{"compound": "La2Au", "space_group": "Pnma", "system": "(013) surface", "method": "DFT-PBEsol", "surface energy [J/m2]": 1.0}
{"compound": "CsWS3(11-1)", "space_group": "C2/m, No. 12", "method": "r2SCAN+rVV10", "surface energy [J/m2]": 0.2}
{"compound": "Al3VO6(012)", "space_group": "R-3, No. 148", "method": "r2SCAN+U", "surface energy [J/m2]": 1.7}
{"compound": "NiFe2O4(110)", "space_group": "Imma, No. 74", "method": "DFT (r2SCAN)", "remark": "may be polar", "surface energy [J/m2]": 1.5}
{"compound": "Cs8PdI6(211)", "space_group": "Fm-3m, No. 225", "method": "r2SCAN+rVV10", "surface energy [J/m2]": 0.2}
{"compound": "Y2O2Te(001)", "space_group": "I4/mmm, No. 139", "system": "differently terminated", "method": "r2SCAN+rVV10", "remark": "may be polar", "surface energy [J/m2]": 1.8}
{"compound": "CdPtO2(OH)2(100)", "space_group": "C2/c, No. 15", "method": "r2SCAN+rVV10", "surface energy [J/m2]": 0.5}
{"compound": "TiO2(B)", "system": "(110) facet", "method": "DFT (r2SCAN)", "surface energy [J/m2]": 0.8, "experiment": "TiO2 (rutile, P42/mnm): mean surface energy = 2.2 J/m² (calorimetry)"}